{"formula": "lutetium indium bromide LuInBr6", "sg": "#5", "xc": "r²SCAN+rVV10", "effective mass of conduction electrons along a direction inclined 18° to the reciprocal lattice vector a* [mₑ]": 0.67, "m_e* along b [mₑ]": 0.79, "m_e* at 18° from c [mₑ]": 1.7}
{"formula": "Na3NdTb2S6", "sg": "C2/m", "xc": "DFT-r2SCAN", "m_e* along b [mₑ]": 0.50, "electron m* (∥ a) [mₑ]": 0.50, "effective electron mass along c* [mₑ]": 0.70}
{"formula": "barium tungsten nitride Ba5WN5", "sg": "#12", "xc": "r²SCAN+rVV10", "effective mass of conduction electrons along a direction inclined 5° to the reciprocal lattice vector a* [mₑ]": 1.5, "m_e* along b [mₑ]": 2.0, "m_e* at 5° from c [mₑ]": 3.6}
{"formula": "BaSmTcN4", "sg": "P21/m", "xc": "DFT-r2SCAN", "m_e* along b [mₑ]": 0.93, "m_e* at 5° from c [mₑ]": 1.6, "effective mass of conduction electrons along a direction inclined 5° to the reciprocal lattice vector a* [mₑ]": 5.5}
{"formula": "potassium copper zinc fluoride KCuZnF6", "sg": "#74", "xc": "DFT-r2SCAN", "m_e* along b [mₑ]": 1.7, "m_e* along c [mₑ]": 6.1, "electron m* (∥ a) [mₑ]": 7.8}
{"formula": "bismuth zirconium oxide BiZrO4", "sg": "#2", "xc": "DFT-r2SCAN", "m_e* (5° from [01−1]) [mₑ]": 0.72, "m_e* (24° from [1−1−1]) [mₑ]": 1.2, "m_e* (13° from [111]) [mₑ]": 2.1}
{"formula": "Ti3PoCl7", "sg": "#156", "xc": "r²SCAN+U+rVV10", "conduction-band effective mass parallel to the ab plane [mₑ]": 3.8, "m_e* along c [mₑ]": 24}
{"formula": "Rb3LiU3Se8", "sg": "R-3m", "xc": "r²SCAN+rVV10", "conduction-band effective mass parallel to the ab plane [mₑ]": 3.3}
{"formula": "C7H7N5", "sg": "#14", "xc": "r²SCAN+rVV10", "effective mass of conduction electrons along a direction inclined 18° to the reciprocal lattice vector a* [mₑ]": 1.7, "m_e* at 18° from c [mₑ]": 4.4, "m_e* along b [mₑ]": 4.5}
{"formula": "C14H15BrO", "sg": "#4", "xc": "r²SCAN+rVV10", "m_e* (20° from [10−1]) [mₑ]": 5.5, "m_e* (19° from [101]) [mₑ]": 8.9}
{"formula": "rubidium calcium manganese bromide Rb3CaMn2Br9", "sg": "#164", "xc": "r²SCAN+U+rVV10", "conduction-band effective mass parallel to the ab plane [mₑ]": 0.80, "m_e* along c [mₑ]": 0.85}
{"formula": "potassium lanthanum erbium sulfide K3LaEr2S6", "sg": "#12", "xc": "r²SCAN+rVV10", "m_e* along b [mₑ]": 0.56, "electron effective mass at 8° from the a axis [mₑ]": 0.58, "effective mass of electrons at an angle of 8° to the normal of the ab plane [mₑ]": 0.71}
{"formula": "Y2CuS4", "sg": "P21/c", "xc": "DFT-r2SCAN", "m_e* along b [mₑ]": 1.5, "electron effective mass at 17° from the a axis [mₑ]": 1.6, "effective mass of electrons at an angle of 17° to the normal of the ab plane [mₑ]": 5.9}
{"formula": "BaPb3Cl8", "sg": "I4/mmm", "xc": "r²SCAN+rVV10", "conduction-band effective mass parallel to the ab plane [mₑ]": 0.36, "m_e* along c [mₑ]": 1.0}
{"formula": "K4OF2", "sg": "#55", "xc": "DFT-r2SCAN", "electron m* (∥ a) [mₑ]": 0.51, "m_e* along c [mₑ]": 0.54, "m_e* along b [mₑ]": 0.54}
{"formula": "strontium nickel platinum oxide Sr3NiPtO6", "sg": "#167", "xc": "r²SCAN+U", "conduction-band effective mass parallel to the ab plane [mₑ]": 19, "m_e* along c [mₑ]": 4.0}
{"formula": "CsMgPS4", "sg": "#11", "xc": "r²SCAN+rVV10", "m_e* along b [mₑ]": 0.45, "m_e* (16° from [10−1]) [mₑ]": 0.73, "m_e* (8° from [101]) [mₑ]": 1.6}
{"formula": "potassium promethium terbium selenide K3PmTb2Se6", "sg": "#12", "xc": "r²SCAN+rVV10", "m_e* along b [mₑ]": 0.46, "electron m* (∥ a) [mₑ]": 0.46, "effective electron mass along c* [mₑ]": 0.72}
{"formula": "rubidium lead manganese chloride RbPbMn2Cl8", "sg": "#147", "xc": "r²SCAN+U+rVV10", "conduction-band effective mass parallel to the ab plane [mₑ]": 1.3, "m_e* along c [mₑ]": 0.48}
{"formula": "Mg2NF", "sg": "#166", "xc": "DFT-r2SCAN", "conduction-band effective mass parallel to the ab plane [mₑ]": 0.39, "m_e* along c [mₑ]": 0.26}
{"formula": "Th2AmO6", "sg": "P-3m1", "xc": "DFT-r2SCAN", "conduction-band effective mass parallel to the ab plane [mₑ]": 11}
{"formula": "C11H14ClNO2", "sg": "#4", "xc": "r²SCAN+rVV10", "m_e* along b [mₑ]": 2.9, "m_e* (5° from [101]) [mₑ]": 12}
{"formula": "Na3LiZnRuO6", "sg": "#5", "xc": "DFT-r2SCAN", "electron m* (∥ a) [mₑ]": 1.7, "m_e* along b [mₑ]": 11, "effective electron mass along c* [mₑ]": 12}
{"formula": "GdAuTe2", "sg": "P-421m", "xc": "r²SCAN+rVV10", "conduction-band effective mass parallel to the ab plane [mₑ]": 0.22, "m_e* along c [mₑ]": 0.62}
{"formula": "C9H18N2O3S", "sg": "#4", "xc": "r²SCAN+rVV10", "electron m* (∥ a) [mₑ]": 18, "effective electron mass along c* [mₑ]": 19, "m_e* along b [mₑ]": 25}
{"formula": "Ca2HgO2Cl2", "sg": "#12", "xc": "DFT-r2SCAN", "effective mass of conduction electrons along a direction inclined 6° to the reciprocal lattice vector a* [mₑ]": 0.47, "m_e* at 6° from c [mₑ]": 0.81, "m_e* along b [mₑ]": 0.90}
{"formula": "Li3Ni2Co2O8", "sg": "P-1", "xc": "r²SCAN+U", "m_e* (11° from [011]) [mₑ]": 3.8, "m_e* (18° from [1−10]) [mₑ]": 5.2, "effective mass of electrons at an angle of 18° to the normal of the ab plane [mₑ]": 6.7}
{"formula": "strontium calcium lead sulfide Sr2CaPbS4", "sg": "#10", "xc": "r²SCAN+rVV10", "m_e* along b [mₑ]": 0.37, "[101]-direction electron mass [mₑ]": 0.40, "m_e* (2° from [10−1]) [mₑ]": 1.1}
{"formula": "erbium yttrium chloride ErYCl3", "sg": "#12", "xc": "r²SCAN+rVV10", "m_e* along b [mₑ]": 0.84, "m_e* at 7° from c [mₑ]": 1.3, "effective mass of conduction electrons along a direction inclined 7° to the reciprocal lattice vector a* [mₑ]": 3.9}
{"formula": "C14H11NO4", "sg": "#15", "xc": "r²SCAN+rVV10", "m_e* along b [mₑ]": 1.9, "effective mass of conduction electrons along a direction inclined 8° to the reciprocal lattice vector a* [mₑ]": 2.2, "m_e* at 8° from c [mₑ]": 5.2}
{"formula": "rubidium lead rhodium chloride RbPbRhCl6", "sg": "#149", "xc": "r²SCAN+rVV10", "conduction-band effective mass parallel to the ab plane [mₑ]": 5.4, "m_e* along c [mₑ]": 3.3}
{"formula": "C19H20O4", "sg": "#1", "xc": "r²SCAN+rVV10", "electron effective mass at 2° from the a axis [mₑ]": 14, "effective mass of electrons at an angle of 11° to the normal of the ab plane [mₑ]": 41}